Within HSE06, CaPdO₃ (calcium palladium oxide) in P6₃/mmc, hexagonal (external pressure of 4 GPa) is found to have a calculated E_g (direct) of 3.433 eV and a hole effective mass (harmonic mean over directions) of 2.064 m0.
La₆AgAuO₁₂ (lanthanum silver gold oxide) in C2/m, monoclinic (-1.5% biaxial strain parallel to (001)) was studied in r²SCAN, where its calculated E_g (direct) equals 1.534 eV.
Within GAM, Cs₂US₄ (cesium uranium sulfide) in I4/mmm, tetragonal is found to have a calculated E_g (direct) of 0.453 eV.
Ge₂H₆O₂Te in Cmcm, orthorhombic was studied in HSE06+D3, where its calculated E_g (direct) equals 3.586 eV.
CdHg₂Zn₂Se₅ (cadmium mercury zinc selenide) in R3m, rhombohedral was studied in HSE06, where its calculated E_g (direct) equals 0.665 eV and its hole effective mass (harmonic mean over directions) equals 0.198 m0.
Within HSEsol, AlBN2 in Aem2 is found to have a calculated E_g (direct) of 4.474 eV.
Within HSE06, Ga₃Al₂P₄Sb in Imm2, orthorhombic (+4.5% (001) biaxial strain, out-of-plane dimension fixed) is found to have a calculated E_g (direct) of 1.391 eV, a ΔE vs. the undeformed cell of 47.12 meV atom⁻¹ and an average in-plane stress (σ_xx + σ_yy)/2 (tensile > 0) of 6.988 GPa.
Within HSE06, Ga2AlB2As5 in Cm (-0.5% biaxial strain in the (010) plane) is found to have a calculated E_g (direct) of 1.225 eV.